First-principles data

With DFT (r2SCAN), we obtain for Ge_In with added H near the a-HfO2/a-In2O3 interface (3.1 Å into the amorphous In2O3 from interface 1) (remark: one site in one model; the glass itself may hold the carrier; the same calculation in HSE06 missed its lab check) a transition level above valence band of amorphous In2O3 (+4/+2) of 0.56 eV.